Simulation summary

Crystal & System & Theory & Remark & ¹¹⁵In nuclear quadrupole coupling constant (C_Q) [MHz] \\
\hline
amorphous InGaZnO4 of low density (4.75 g/cm³) & In atom (bonded to 5 O; 3.78 Å from the defect) at an O vacancy holding one H (charge +1; as H on metal; the missing O was bonded to 2 In and 1 Ga; nearest metals Ga at 1.8 Å, In at 2.3 Å, In at 2.7 Å, Zn at 3.2 Å and In at 3.5 Å) & HSE06 on r²SCAN geometries & such values missed their lab check, which had only other elements; a learned potential made the glass & 203 \\